* Ag2NiY3 (P4/mmm, No. 123): DFT-r2SCAN V/N 22.2 Å3/atom
* Ba2CdMgSe6Zn2 (C2/m, No. 12), +0.8% biaxial strain in the (010) plane: PET-MAD-S 1.6 (machine-learned potential) V/N 26.0 Å3/atom